compound & space group & functional & remark & m*_e along the heaviest axis [m0] & m_h* along the heaviest direction [m0] \\
\hline
CsPb2Nb3O10 & P4/mmm & r2SCAN & or more & 50 & 50 \\
YTh2TaO8 & P2/c & a calculation of effective masses (r2SCAN on HSE06's structure, without spin-orbit coupling) & or more & 50 & 50 \\